DFT results

Q: What does r2SCAN+rVV10 give for an O atom (in C5O5W; bonded to C, and to 2 W of the surface) of the adsorbed product of the step W(CO)6 → W(CO)5* + CO* on bare W(110) slab (coverage 0.88 × 10¹⁴ cm⁻²) (remark: the product may have lower forms)?
A: The d(O–C) is 1.39 Å, the length of the shortest bond from oxygen to surface tungsten is 2.11 Å, the length of the longest bond from oxygen to surface tungsten is 2.26 Å and the height relative to the topmost heavy atom of the surface before adsorption is 1.7 Å.

Q: What does transition-state theory on ωB97M-V//r2SCAN+rVV10 give for the etch step (*Ge)(*Si)(*SiH)SiH + HCl(g) → (*Ge)(*SiH)SiHCl + *SiH (HCl breaking the Si-Si back bond; Ge in place of one of the site's Si neighbours) on Si(100)-(2×1):H with one H on each dimer atom (1.18 nm^2 surface supercell) (remark: r2SCAN+rVV10 missed its lab check on barriers; a higher saddle may lie on the way; other bonds change too)?
A: The log10 of the rate per vacant site in s⁻¹ for barrier crossing from the gas phase, 1 Torr and 25 °C is -23.6, the log10 of the rate per vacant site in s⁻¹ for barrier crossing from the gas phase, 1 Torr and 250 °C is -12.1, the log10 of the rate per vacant site in s⁻¹ for barrier crossing from the gas phase, 1 Torr and 600 °C is -5.8, the log10 k$_{ads}$→TS (s⁻¹) at 25 °C, adsorbed state as reactant is -17.3 and the log10 k$_{ads}$→TS (s⁻¹) at 250 °C, adsorbed state as reactant is -4.7.

Task: estimate the r2SCAN+rVV10 result for ZrO$_2$, polar orthorhombic phase (Pca21) (single-domain (001) epitaxial film at 0% in-plane biaxial strain, 1 ∥ long axis, 3 ∥ polarization defined relative to the fluorite phase) (remark: not checked against measurements).
Answer: d33,f (clamped film, out-of-plane) -4.42 pm/V

Task: estimate the PBE0-D3(BJ)/SMD//B3LYP-D4 with 12 explicit outer waters result for [NbF$_5$(H$_2$O)$_2$] + F⁻ = [NbF$_6$(H$_2$O)]⁻ + H$_2$O in water (remark: the same calculation in ωB97M-V/SMD missed its lab check; the method's mean absolute error on like measurements is 2.2 log units).
Answer: log10 of the association constant at 25 °C 4.1

Task: estimate the LC-ωPBE + transition-state theory with a kT/h prefactor result for a Si dangling bond (backed by two Si and one Ge, a model of the Pb1 centre) near the interface of SiO$_2$ on Si$_{0.75}$Ge$_{0.25}$(001) with the in-plane lattice parameter of the Si$_{0.75}$Ge$_{0.25}$ fixed to that of Si (1.0 Å into the Si0.75Ge0.25 from interface 1, total charge 0, reaction: Si• + HCl → Si-Cl + H) (remark: one path at one site in one model; a route with other bond changes is lower; not checked against measurements).
Answer: log10 of the ZPE-corrected forward rate constant in s⁻¹ at 125 °C -8.3, log10 of the ZPE-corrected forward rate constant in s⁻¹ at 400 °C 0.6, zero-point-corrected log10 of the reverse reaction rate in s⁻¹ at 125 °C 4.7 and zero-point-corrected log10 of the reverse reaction rate in s⁻¹ at 400 °C 8.3

Task: estimate the r2SCAN on PBEsol geometries result for random substitution of tantalum by molybdenum in ditantalum nitride [P$\bar{3}$m1, #164] (c = 3.0/100 per lattice site, or 5% relative to Ta sites only).
Answer: rough proportion of the projected density of states (PDOS) at the Fermi energy due to tantalum 87 %, rough proportion of the projected density of states (PDOS) at the Fermi energy due to nitrogen 5 % and rough proportion of the projected density of states (PDOS) at the Fermi energy due to molybdenum 8 %

Q: What does transition-state theory on r2SCAN+rVV10 give for the reaction EtOH → OEt* + H* (by O-H scission, opening one of the surface's Si-O bonds; EtOH = ethanol) on a-SiO$_2$ (4.1 OH/nm²) (lateral cell area 1.45 nm², under 10 Pa of gas) (remark: this method missed its lab check on sticking probabilities; a lower path may exist; one patch of a glass that a learned potential made; the slab has a lower form; with estimated vibrations)?
A: The log10(ν / s⁻¹) of the reaction out of the adsorbed state at 250 °C is 13.0 and the log10(k/s⁻¹) from the adsorbed state at 250 °C is 0.5.

Q: What does r²SCAN give for an O atom (bonded to 2 In and 1 Ga at 1.86 to 2.13 Å) in non-crystalline In–Ga–Zn oxide with [In]:[Ga]:[Zn] = 4:2:3 (defect-free quenched configuration #5) (remark: such values missed their lab check; a learned potential made the glass)?
A: The ¹⁷O quadrupole coupling C_Q (eQV_zz/h) is 4.91 MHz and the electric field gradient asymmetry parameter is 0.25.